{"formula": "HfN4O2Si2Zr", "sg": "P1", "xc": "PBEsol+U", "theoretical bandgap energy [eV]": 2.90}
{"formula": "Ni6PdPtSi8", "sg": "Pm", "xc": "DFT-LDA", "theoretical bandgap energy [eV]": 0.00}
{"formula": "Ni2O6RuSc", "sg": "R3", "xc": "DFT (PBE)", "remark": "not the ground state; doubtful", "theoretical bandgap energy [eV]": 0.00}
{"formula": "O3TlY", "sg": "R32", "case": "cell parameters taken from YInO3", "xc": "DFT (PBEsol)", "theoretical bandgap energy [eV]": 1.18}
{"formula": "Cu2In3", "sg": "C2/m", "xc": "DFT-LDA", "theoretical bandgap energy [eV]": 0.00}
{"formula": "AlCl3 (aluminium chloride)", "case": "nanosheet, under an in-plane biaxial strain of +2%", "xc": "HSE06@PBE", "theoretical bandgap energy [eV]": 7.03}
{"formula": "AlB2N3", "sg": "P3m1", "xc": "SCAN", "theoretical bandgap energy [eV]": 3.67}
{"formula": "YTaO4 (yttrium tantalate)", "sg": "I-4m2", "xc": "DFT (PBE)", "theoretical bandgap energy [eV]": 2.53, "lab value": "YTaO4 (phase not stated): optical gap 5.1 eV (undoped, absorption and luminescence spectra)"}